{"compound": "Ga2AlP3", "space_group": "P3m1", "system": "-2.4% uniaxial strain along [1-100]", "method": "PBEsol", "E_strained − E_unstrained [meV atom⁻¹]": 4.868, "axial stress under uniaxial loading (tensile positive) [GPa]": -3.194}
{"compound": "Al", "space_group": "#225", "system": "biaxial ε∥ = -3.6%, (110) plane", "method": "SevenNet-0 (machine-learned potential)", "E_strained − E_unstrained [meV atom⁻¹]": 13.93, "direction-averaged in-plane stress σip (positive for tension) [GPa]": -3.717}
{"compound": "B1 LiCl", "system": "biaxial ε∥ = +2%, (110) plane", "method": "LDA", "E_strained − E_unstrained [meV atom⁻¹]": 3.214, "direction-averaged in-plane stress σip (positive for tension) [GPa]": 1.629}
{"compound": "Nb2Zr2SrBa3O12", "space_group": "#107", "system": "-0.5% strain applied along the [001] axis", "method": "PET-OMAD-S (machine-learned potential)", "E_strained − E_unstrained [meV atom⁻¹]": 0.323, "axial stress under uniaxial loading (tensile positive) [GPa]": -1.493}
{"compound": "ZrMoN2 (zirconium molybdenum nitride)", "space_group": "#166", "system": "biaxial ε∥ = -0.75%, (10-10) plane", "method": "PET-OMat-S (machine-learned potential)", "E_strained − E_unstrained [meV atom⁻¹]": 1.082, "direction-averaged in-plane stress σip (positive for tension) [GPa]": -2.075}
{"compound": "CdZn3O4 (cadmium zinc oxide)", "space_group": "#6", "system": "+2% strain applied along the [010] axis", "method": "MACE-MPA-0 (machine-learned potential)", "E_strained − E_unstrained [meV atom⁻¹]": 1.545, "axial stress under uniaxial loading (tensile positive) [GPa]": 1.845}
{"compound": "AlGaInScO6", "space_group": "#146", "system": "biaxial ε∥ = +1.5%, (0001) plane", "method": "PBE", "E_strained − E_unstrained [meV atom⁻¹]": 5.693, "direction-averaged in-plane stress σip (positive for tension) [GPa]": 5.832}
{"compound": "intermetallic Fe2CoNi", "space_group": "#99", "system": "+0.75% strain applied along the [100] axis", "method": "EAM (force field)", "E_strained − E_unstrained [meV atom⁻¹]": 0.247, "axial stress under uniaxial loading (tensile positive) [GPa]": 0.933}
{"compound": "HgS (mercury sulfide)", "space_group": "#186", "system": "biaxial ε∥ = -1%, (10-10) plane", "method": "PBEsol", "E_strained − E_unstrained [meV atom⁻¹]": 1.173, "direction-averaged in-plane stress σip (positive for tension) [GPa]": -0.727}
{"compound": "MgZn2O3 (magnesium zinc oxide)", "space_group": "#146", "system": "biaxial ε∥ = +2.4%, (0001) plane", "method": "MACE-MPA-0 (machine-learned potential)", "E_strained − E_unstrained [meV atom⁻¹]": 8.518, "direction-averaged in-plane stress σip (positive for tension) [GPa]": 4.402}
{"compound": "Hf2Nb2Mo2C5", "space_group": "Cm", "system": "+1.6% biaxial strain in the (001) plane", "method": "PET-MAD-S 1.6 (machine-learned potential)", "E_strained − E_unstrained [meV atom⁻¹]": 7.826, "direction-averaged in-plane stress σip (positive for tension) [GPa]": 6.313}
{"compound": "MoWTe4 (molybdenum tungsten telluride)", "system": "freestanding sheet, biaxial in-plane strain ε = -0.75%", "method": "Stillinger-Weber (force field)", "E_strained − E_unstrained [meV atom⁻¹]": 1.383, "mean normal membrane stress (tension positive) [N/m]": -0.813}